Calculated properties

Task: estimate the r²SCAN result for Ba2Pt4CuSn3 (space group P-4m2).
Answer: (ρλ)_max (worst transport axis) 32.3 ×10⁻¹⁶ Ω m²